| crystal | space group | system | functional | remark | result |
|---|---|---|---|---|---|
| tetragonal Cs1 N2 Nb1 | I$\bar{4}$2d | - | DFT-HSE06 | - | atomic volume 21.1 Å³ per atom |
| tetragonal Co3 Ni1 Pt5(109) slab | I4mm | - | DFT-r2SCAN | - | meta-GGA (r2SCAN) adsorption energy for *O 0.20 eV |
| Bi2Pt2RhTe4 | P-3m1 | - | r²SCAN+rVV10 | - | bulk modulus K 59 GPa |
| Y6Hf5N9 | R3m | dilute O solute | DFT-r2SCAN | - | heat of solution of oxygen on the nitrogen sublattice -6.39 eV; solution energy of O on the N site at saturation 0.22 eV; misfit volume of substitutional oxygen on the nitrogen sublattice -1.3 Å^3 |
| orthorhombic ordered Cs$_{0.5}$Rb$_{0.5}$PS$_3$ | Pmmn | - | PBE0 | - | E$_g$^PBE0 3.65 eV |
| orthorhombic ordered BaTe$_{0.5}$Se$_{2.5}$ | Cmm2 | - | DFT-HSE06 | - | calculated minimum vertical gap between the valence and conduction bands 1.85 eV; bandgap calculated with spin–orbit coupling (SOC) 1.83 eV |
| tetragonal Ni2 O3 Pb1 | P4/nmm | - | r²SCAN+U | - | net magnetic moment μ 0.00 Bohr magnetons per atom |
| triclinic Ag1 Br6 Cl5 Ga6 | P1 | - | rev-vdW-DF2 | - | enthalpy of formation -0.80 eV per atom |
| zincblende aluminum phosphide | F$\bar{4}$3m | neutral $\mathrm{V_{Al}}$ | DFT-r2SCAN | - | change in net magnetic moment per vacancy 3 μB |
| tetragonal Ge3 Ta5 | I4/mcm | - | DFT-r2SCAN | - | enthalpy of formation -0.42 eV per atom |
| monoclinic Co5 Mn1 Pt4 | C2 | - | DFT-r2SCAN | - | shear modulus μ 85 GPa; Young's modulus (Y) 225 GPa |
| rhombohedral Hg1 In1 P1 Se1 | R3m | - | the study of doping limits (r²SCAN+rVV10, against HSE06's band edges) | - | p-type doping limit above the VBM 0.95 eV |
| K2TlBiSe3 | P213 | (110) surface | r²SCAN+rVV10 | perhaps lowered by a distortion | specific surface energy 0.35 J/m2 |
| monoclinic Bi2 O2 Se3 Sr2 | C2/m | - | DFT-r2SCAN | - | enthalpy of formation -1.69 eV per atom |
| Li2HoYTe4 | P2/m | - | DFT-r2SCAN | - | shear modulus μ 23 GPa; Young's modulus (Y) 58 GPa |
| orthorhombic strontium zinc oxide (SrZnO$_2$) | Pnma | - | the study of doping limits (r²SCAN, against HSE06's band edges) | - | p-type doping limit above the VBM 0.34 eV; E$_C$ − E$_F$ at the n-type doping limit 0.14 eV |